First-principles data

formula  system  theory  remark  atoms-in-molecules (AIM) charge on Hf in the ground state [e]  Bader atomic charge q(Hf) in the core-hole final state, hole charge counted [e]
hydroxylated monoclinic HfO2(-111), with 2.3 terminal OH and 2.3 bridging OH per nm²  surface Hf atom (bonded to 6 O, and to O of the adsorbate; 1.9 Å below the adsorbate-free surface's top heavy atom) beside the adsorbed product of the step O-Hf(NEt2)3* + H2O → O-Hf(NEt2)2(OH)* + HNEt2 (earlier: Hf(NEt2)4 binds at O-H and loses NEt2 as HNEt2), coverage 0.76 per nm²  r2SCAN on r2SCAN+rVV10 geometries  the product may have lower forms  2.66  2.81